{"compound": "amorphous SiO2 with 4.1×10¹⁴ OH/cm²", "system": "MoCl5 adsorbed on a full inhibitor layer of dichlorodimethylsilane (bound by SiMe2Cl2 + H* → SiC2H6Cl* + HCl; 2.8 per nm²), less one molecule per cell,, 1.45 nm² supercell", "method": "rev-vdW-DF2//r2SCAN+rVV10", "remark": "not checked against measurements; one patch of a glass that a learned potential made; the slab has a lower form", "E_ads of the molecule (negative = bound) [eV]": -0.58}
{"compound": "N adatom on amorphous HfO2 with 6.7 OH/nm²", "system": "0.84 adsorbates per nm²", "method": "r2SCAN+rVV10", "remark": "one small patch, and a learned potential made the glass; a bond of the surface opens", "length of the shortest adsorbate-to-surface N-Hf bond [Å]": 2.19, "length of the shortest adsorbate-to-surface N-O bond [Å]": 1.36}
{"compound": "HfSiO4", "space_group": "I41/amd", "system": "Mo on Hf's site", "method": "DD-RSH-CAM", "remark": "less sure for a partly filled d or f shell; the carriers may be the host's own; a charge may not be stable", "ε(1-/4-) − Ev [eV]": 7.93, "Ec − ε(1-/4-) [eV]": 0.94}
{"compound": "clean (110) surface of molybdenum", "system": "surface Mo atom (bonded to 10 Mo, and to N and Si of the adsorbate; 0.1 Å above the adsorbate-free surface's top heavy atom) beside reacted SiMe2(NMe2)2 (split into C5H15N2Si (on Mo) and CH3 (on Mo)), adsorbate coverage of 0.89 per nm²", "method": "r2SCAN ΔSCF on r2SCAN+rVV10 geometries", "remark": "its lab check passed, but had no case like this; other products may be lower", "molybdenum 3d5/2 electron binding energy below the Fermi level after calibration against a single experimental peak [eV]": 227.82, "Mo 3d5/2 core-level shift with respect to the substrate line [eV]": -0.07, "initial-state part of BE(Mo 3d5/2) − BE(substrate Mo 3d5/2) [eV]": 0.02, "final-state (screening) contribution to the Mo 3d5/2 binding energy shift from the substrate line [eV]": -0.09}
{"compound": "Si", "system": "point defect As_i, charge state 0, total spin 1/2, point group approx. Cs", "method": "PBEsol on HSE06 geometries", "total spin population on the As atoms [electrons]": 0.29, "total spin population on the Si atoms [electrons]": 0.71}
{"compound": "adsorbed SiH3 on Ru(0001) with preadsorbed Si at 11.8 atoms/nm²", "system": "surface cell area 1.02 nm²", "method": "rev-vdW-DF2", "remark": "this method missed its lab check on clean surfaces; the surface itself rearranges; the layer rearranges into a lower form than its reference", "formation energy relative to SiH4(g) and H2(g) [eV]": -0.99, "E_ads − E_ads(clean surface), positive if weaker [eV]": 1.61}
{"compound": "InGaZnO4 (amorphous)", "system": "O atom (neighbours Ga at 1.89 Å (which has 6 O), In at 2.11 Å (5 O), In at 2.26 Å (4 O); 2.88 Å from the defect) at an O vacancy (charge 0; the missing O was bonded to 2 In and 1 Ga; nearest metals Ga at 1.7 Å, In at 1.9 Å, In at 2.7 Å, In at 3.5 Å and In at 3.6 Å), 1 eV broadening, energies calibrated against the measured ZnO peak", "method": "r2SCAN with a full core hole", "remark": "such values missed their lab check; a learned potential made the glass", "oxygen K-edge XAS onset (0.25 Mb cross-section threshold) [eV]": 530.90, "O K-edge XAS centroid (528–548 eV) [eV]": 538.34, "energy position of peak 1 of 3 in the O K-edge X-ray absorption near-edge structure [eV]": 532.0, "O K-edge absorption peak energy (2nd of 3 peaks) [eV]": 534.6, "oxygen K-edge NEXAFS peak position (3rd peak out of 3) [eV]": 538.4}
{"compound": "Ti3B4", "space_group": "Immm", "system": "r2SCAN structure, axes a < b < c", "method": "HSE06 hybrid DFT", "G/A (ballistic) across (001) [×10¹⁵ S/m²]": 0.363, "G/A (ballistic) across (100) [×10¹⁵ S/m²]": 0.701, "G/A (ballistic) across (010) [×10¹⁵ S/m²]": 0.398, "G/A (ballistic) across (110) [×10¹⁵ S/m²]": 0.592, "G/A (ballistic) across (101) [×10¹⁵ S/m²]": 0.690, "G/A (ballistic) across (011) [×10¹⁵ S/m²]": 0.400}
{"compound": "pristine TiN(100)", "system": "C atom (bonded to 2 O and C, and to N of the surface) of intact adsorbed CF3COOH, adsorbate coverage of 0.86 per nm²", "method": "r2SCAN ΔSCF on r2SCAN+rVV10 geometries", "remark": "its lab check passed, but had no case like this; at best metastable, as a reacted form is lower", "carbon 1s electron binding energy below the Fermi level after calibration against a single experimental peak [eV]": 289.42}
{"compound": "Si30B8O72 model of borosilicate glass with four B for every 15 Si", "system": "reaction B-O + HF → B-F + H-O of one molecule with one B-O bond, one site picked for a low-lying product, d(B–O) = 1.38 Å, ∠B–O–B = 130°, attacked B bound to 3 O, leaving O to 2 B", "method": "transition-state theory on r2SCAN+rVV10", "remark": "not checked against measurements; the glass is a bond-switching model; no tunnelling or back reaction", "common logarithm of the preexponential factor A in s⁻¹ (T = 900 °C, zero-point contribution included)": 12.7}
{"compound": "hydroxylated m-ZrO2(-111) at a bridging OH coverage of 4.5 nm⁻²", "system": "surface Zr atom (bonded to 6 O; 1.4 Å below the adsorbate-free surface's top heavy atom) beside the adsorbed product of the step OH* + MeSO3H → O3SMe* + H2O, adsorbate coverage of 0.75 per nm²", "method": "r2SCAN on r2SCAN+rVV10 geometries", "remark": "the product may have lower forms", "Q_Bader of Zr (ground state) [e]": 2.64, "net Bader charge of the core-ionized zirconium atom, core-hole charge included [e]": 2.68}
{"compound": "hexagonal AlN (layered, sheets fixed flat) with an average B cation-site occupancy of 8.33% and the dopants limited to every second layer perpendicular to c", "system": "Al44B4N48 cell at its equilibrium lattice parameters", "method": "DFT-LDA", "remark": "not checked against measurements", "total energy relative to the wurtzite structure [meV per formula unit]": 236.8}